Simulation summary

r²SCAN+rVV10 gives an S atom (bonded to 3 Rh of the surface) of adsorbed atomic S on bare Rh(111) (coverage 1.01 per nm²) a shortest S–Rh bond length to the surface of 2.24 Å, a longest S–Rh bond length to the surface of 2.25 Å and a height h above the top non-H atom of the adsorbate-free slab of 1.7 Å.